First-principles data

DFT-PBEsol predicts that ScAl2N3 (I-4m2) (+2% uniaxial strain along [001], other dimensions held) has a calculated band-gap energy of 2.36 eV.